Zr4Al3 (P6/mmm) (0.2 at.% excess Al) was studied in PBEsol + transition-state theory with r2SCAN vibrations (remark: the same calculation in r2SCAN missed its lab check on diffusion in compounds; leaves out a mechanism that could be faster; a lower path may exist), where its Arrhenius activation energy at 300 °C of the net-transport (not tracer) diffusivity of Zr (in the basal plane) equals 4.44 eV, its log10 of the net-transport (not tracer) diffusivity of Zr in cm²/s at 100 °C (in the basal plane) equals -61.9, its log10 of the net-transport (not tracer) diffusivity of Zr in cm²/s at 300 °C (in the basal plane) equals -41.0 and its log10 of the net-transport (not tracer) diffusivity of Zr in cm²/s at 400 °C (in the basal plane) equals -35.2.
Within LDA, wurtzite-type GaN with lanthanum substituted on 8.33% of the cation sites ((0001) monodomain film, in-plane biaxial strain 0%, a single quasi-random Ga44La4N48 configuration) (remark: not checked against measurements) is found to have a piezoelectric constant e33 of 0.99 C/m², a piezoelectric constant e31 of -0.53 C/m², a piezoelectric constant e15 of -0.40 C/m² and a piezoelectric constant e31,f of a clamped film of -0.84 C/m².
A germanium substitutional on nitrogen (Ge_N) in wurtzite aluminum nitride (P6_3mc, #186) (charge +2, spin 3/2, about C3v symmetry, nucleus: Al with 4 N at 1.85 to 1.94 Å and 1 Al at 2.61 Å, 4.63 Å from the atom with the most spin, mean of 3 alike) was studied in PBEsol on HSE06 geometries (remark: the sign means little, as η is near 1), where its quadrupole coupling eQVzz/h of ²⁷Al equals -7.58 MHz.
A free-standing (111) slab, 1.11 nm thick, of iridium (Ir) (Fm-3m, #225) (5-layer slab) was studied in RPBE on rescaled r2SCAN geometries (remark: this method missed its lab check on elements' work functions), where its work function equals 5.38 eV.
An H atom (neighbours Zn at 1.60 Å (which has 4 O); nearest O at 2.30 and 2.45 Å) at interstitial H (charge 0; as H on metal; nearest metals Zn at 1.6 Å, Ga at 2.6 Å, Zn at 3.2 Å, Ga at 3.4 Å and In at 3.4 Å) in non-crystalline In–Ga–Zn oxide with [In]:[Ga]:[Zn] = 1:2:1 was studied in LAK on r2SCAN geometries (remark: a learned potential made the glass; the structure isn't a minimum in HSE06; this form is never the stable one in HSE06), where its net s spin on the atom (in its PAW sphere) equals 0.198 electrons.
conversion of the ring species cyclo[CCHCHCHCH]* to cyclo[CCCHCHCH]* with release of H* onto Al/Ir-terminated IrAl(110) was studied in harmonic transition-state theory on r2SCAN+rVV10//rev-vdW-DF2 (remark: the same calculation in rev-vdW-DF2 missed its lab check on barriers), where its log10 of the forward rate constant in s⁻¹ (200 °C) equals 9.9, its log10 of the forward rate constant in s⁻¹ (300 °C) equals 10.5, its log10 of the forward rate constant in s⁻¹ (400 °C) equals 10.9 and its log10 of the backward rate constant in s⁻¹ (300 °C, per site at unit coverages) equals 4.8.
the gas-phase reaction [ZnCl(SH)]2 → 2 ZnCl(SH) was studied in a collision-limit estimate on ωB97M(2)//PBE0-D3(BJ) (remark: not checked against measurements), where its log10 of an upper bound on the high-pressure rate constant in s⁻¹ (200 °C) equals 7.8, its log10 of an upper bound on the high-pressure rate constant in s⁻¹ (300 °C) equals 9.7 and its log10 of an upper bound on the high-pressure rate constant in s⁻¹ (400 °C) equals 11.0.
Within rev-vdW-DF2, the dissociation step CH3OH(ad) → CH3(ad) + OH(ad) on β-Mo2N(001) with mixed Mo/N termination (remark: this method missed its lab check) is found to have an activation barrier from the adsorbed reactant of 1.29 eV and an energy of the transition state relative to the gas-phase reactant of 0.30 eV.
Within PBE0-D3(BJ)/SMD//B3LYP-D4, Si–Si oxidation in Si(SiH3)3–SiH3 (Si cluster model) by CH3COOOH(aq) (single-step oxidation in 1 M etchant, 3 extra water molecules treated explicitly) (remark: this method missed its lab check; the change with temperature is unreliable) is found to have a log10 of the Eyring rate per bond in s⁻¹ (80 °C, 1 mol/L of etchant) of -2.9.
Within r2SCAN-D4//ωB97X-D3(BJ), the gas-phase dissociative electron attachment e⁻ + SnMe2(tBu) → SnMe2 + tBu⁻ (remark: not checked against measurements) is found to have a thermochemical threshold energy at 0 K of 1.40 eV.
Within r2SCAN + a Boltzmann size-effect model, SrPd5 (P6/mmm, #191) (J ∥ [0001] on (10-10), single crystal, Fuchs-Sondheimer-type diffuse surfaces with p = 0) (remark: not checked against measurements; its bulk resistivity comes from a calculation that missed its lab check) is found to have a thin-film resistivity at 295 K (5 nm thick) of 22.1 μΩ cm, a thin-film resistivity at 295 K (10 nm thick) of 19.6 μΩ cm and a thin-film resistivity at 295 K (20 nm thick) of 18.3 μΩ cm.
Within optB88-vdW//rev-vdW-DF2, the dissociation of adsorbed BOH into adsorbed OH and B on Ru(0001) (remark: the same calculation in rev-vdW-DF2 missed its lab check) is found to have an activation barrier from the adsorbed reactant of 1.88 eV.
A Zn atom (bonded to 3 O and 1 H; to 4 O without the defect; 1.86 Å from the defect) at an O vacancy holding one H (charge +1; as H on metal; the missing O was bonded to 1 In, 1 Ga and 1 Zn; nearest metals Ga at 1.8 Å, Zn at 2.0 Å, In at 2.5 Å, Zn at 3.3 Å and In at 3.8 Å) in non-crystalline In–Ga–Zn oxide with [In]:[Ga]:[Zn] = 5:1:6 was studied in HSE06 on r2SCAN geometries (remark: such values missed their lab check; a learned potential made the glass), where its quadrupole coupling C_Q of ⁶⁷Zn equals 25.3 MHz.
the gas-phase reaction Ir(C5Me5)(CO)2 → Ir(CO)2 + C5Me5 was studied in r2SCAN-D4//PBE0-D3(BJ) (remark: not checked against measurements; spin-orbit coupling is treated only roughly), where its bond dissociation enthalpy at 298 K equals 377.4 kJ/mol.
a freestanding (100)-oriented monoclinic Hf0.5Zr0.5O2 (P21/c) thin film with a thickness of 5 cation layers (layered order with Hf and Zr each on every other plane, no surface passivation) was studied in HSE06 on r2SCAN+rVV10 geometries (remark: not checked against measurements), where its surface energy (mean of both faces) equals 1.93 J/m2, its energy relative to the bulk monoclinic (P21/c) phase equals 661.5 meV per cation and its magnitude of the difference between its faces' vacuum levels equals 0.25 eV.
Within detailed balance with unit sticking on r2SCAN+rVV10//rev-vdW-DF2, H2O adsorbed on the Si-terminated CoSi2(111) surface (remark: the same calculation in rev-vdW-DF2 missed its lab check on binding energies) is found to have a log10 of the desorption rate constant in s⁻¹ (200 °C) of 10.8, a log10 of the desorption rate constant in s⁻¹ (300 °C) of 11.5 and a log10 of the desorption rate constant in s⁻¹ (400 °C) of 11.9.
One CO2 molecule in BPSG with an atomic ratio B:P:Si = 3:2:14 (modeled as Si28B6P4O75) (guest stationary in the most stable position of one cell, its centre 2.8 Å from the nearest atom of the empty glass, nearest guest–host pair C–O at 2.82 Å) was studied in r2SCAN+rVV10 (remark: the glass is a bond-switching model), where its harmonic wavenumber of the guest with the glass held still (7th highest mode) equals 100 cm-1, its harmonic wavenumber of the guest with the glass held still (8th highest mode) equals 80 cm-1 and its harmonic wavenumber of the guest with the glass held still (9th highest mode) equals 60 cm-1.
the gas-phase dissociation Ni(dmap)2⁻ → Ni(dmap) + dmap⁻ (dmap: 1-dimethylamino-2-propoxo) was studied in ωB97M-V//ωB97X-D3(BJ) (remark: not checked against measurements), where its dissociation energy at 0 K equals 2.87 eV.
an adatom of K on free-standing monolayer 1T-SnS2 was studied in r2SCAN+rVV10 (remark: a shallow level, mostly set by the cell's size; depends on the cell's size; such values missed their lab check), where its transition level above valence band (+1/0) equals 1.60 eV, its transition level below conduction band (+1/0) equals 0.35 eV and its transition level relative to the vacuum level (+1/0) equals -5.51 eV.
Within CCSD(T)//ωB97X-D3(BJ), the loss of Cl⁻ from MoH2Cl3 on gas-phase electron attachment to leave neutral MoH2Cl2 (remark: not checked against measurements) is found to have a thermochemical threshold energy at 0 K of -0.22 eV.
Within ωB97X-D3(BJ), gaseous Sn(vinyl)2⁺ (doublet, cation of: divinyltin) is found to have a Sn-C distance (center to ligand) of 2.097 Å and a C-Sn-C angle of 120 degrees.
an isolated pair of neutral Mg and Si atoms (lowest electronic state found, spin-unrestricted) was studied in scalar-relativistic CCSD(T) (remark: unlike r2SCAN's), where its net number of unpaired spins (0.15 Å apart) equals 0.00.
the decomposition PtF3* → PtF2* + F* over Si-terminated PtSi(011), indexed with b < a < c was studied in r2SCAN+rVV10//rev-vdW-DF2 (remark: this method puts whole depositions too far uphill), where its reaction energy (each species adsorbed separately) equals -1.17 eV.
Within HSE06, Rh5Si3 (Pbam, #55) (DFT-r2SCAN optimised structure, c0 < a0 < b0) is found to have a mean Fermi velocity of 3.81 ×10⁵ m/s.
A Zn atom (bonded to 4 O; 3.82 Å from the defect) at interstitial H (charge -1; as a hydroxyl; nearest metals Zn at 2.2 Å, In at 2.5 Å, In at 2.6 Å, Ga at 2.7 Å and Zn at 2.7 Å) in non-crystalline In–Ga–Zn oxide with [In]:[Ga]:[Zn] = 2:2:1 was studied in LAK on r2SCAN geometries (remark: such values missed their lab check; a learned potential made the glass; metals trap two of the electrons, and in HSE06 such forms are almost never as stable as charge +1; includes a lasting rearrangement of the glass), where its quadrupole coupling C_Q of ⁶⁷Zn equals -20.5 MHz.
cyclo[CH2CH2CH2CHCH2CH2CHCH](ads) on Cu(111) was studied in rev-vdW-DF2 (remark: this method missed its lab check), where its formation energy (against CH4(g) and H2(g)) equals 7.39 eV.
Within r²SCAN, the tin-vacancy pair (Sn_Hf–V_O) in m-hafnium oxide (at the O site with 3 Hf neighbors (average distance 2.08 Å), spin moment 0 μB in the +2 charge state and 1 μB in the +1 charge state, with the +1 charge state in a metastable structure) (remark: one charge is never the lowest (negative U); such energies were too low in their lab check) is found to have a vertical emission energy if radiative (electron capture at charge +2) of 0.59 eV and a vertical photoionization energy (electron release from charge +1) of 3.52 eV.
An In atom (bonded to 5 O; 2.66 Å from the defect) at interstitial H (charge -1; as a hydroxyl; nearest metals In at 2.5 Å, In at 2.7 Å, Zn at 2.7 Å, In at 2.8 Å and Ga at 3.0 Å) in non-crystalline In–Ga–Zn oxide with [In]:[Ga]:[Zn] = 2:1:1 was studied in r²SCAN (remark: such values missed their lab check, which had only other elements; a learned potential made the glass; metals trap two of the electrons, and in HSE06 such forms are almost never as stable as charge +1; includes a lasting rearrangement of the glass; the sign means little, as η is near 1), where its quadrupole coupling C_Q of ¹¹⁵In equals 188 MHz and its field-gradient asymmetry η equals 0.91.
Within PBE0-D3(BJ)/SMD//B3LYP-D4 with no outer waters, the aqueous conversion of [Y(C4H4O6)(H2O)5]⁺ (dodecahedral, singlet, ligand bound by 1 alcohol OH and 2 carboxyl O, protonated at alcohol O and coordinated alcohol O) to [Y(C4H4O6)(H2O)6]⁺ (dodecahedral, singlet, ligand bound by 1 alcohol OH and 1 carboxyl O, protonated at alcohol O and coordinated alcohol O) (balanced by liquid water; ligand, in any protonation state: L-tartrate) (remark: not checked against measurements) is found to have a standard Gibbs energy change at 25 °C of 24.7 kJ/mol.
Within ωB97X-D3(BJ), gaseous Ir(MeCp)2⁺ (singlet, cation of: bis(methylcyclopentadienyl)iridium) is found to have a shortest Ir-C distance (center to ligand) of 2.171 Å, a longest Ir-C distance (center to ligand) of 2.187 Å and a MeCp-Ir-MeCp angle of 179 degrees.
Within LAK on r2SCAN geometries, a Zn atom (bonded to 4 O; 2.45 Å from the defect) at interstitial H (charge +1; as a hydroxyl; nearest metals Zn at 2.5 Å, Zn at 2.5 Å, In at 2.6 Å, Zn at 2.7 Å and Ga at 3.1 Å) in a-InGaZnO4 (remark: such values missed their lab check; a learned potential made the glass; includes a lasting rearrangement of the glass; the sign means little, as η is near 1) is found to have a quadrupole coupling C_Q of ⁶⁷Zn of 30.0 MHz.
Within harmonic transition-state theory on RPBE//rev-vdW-DF2, HCl_ads → Cl_ads + H_ads on the (110) surface of tungsten (remark: the saddle is mainly another motion than the bond's breaking) is found to have a log10 of the backward rate constant in s⁻¹ (300 °C, per site at unit coverages) of -4.5 and a log10 of the reaction probability per collision from the gas (300 °C) of -2.0.